Computed values

cubic Nb3Mo13 intermetallic (Pm-3m); DFT (LDA); density of states within about 0.4 eV of the Fermi energy: 0.526 states/eV per atom
tetragonal Y4SnBi2 intermetallic (I-42d), neutral C interstitial defect, pure-element reservoirs, 28-atom supercell; r2SCAN+rVV10; defect formation energy: 0.94 eV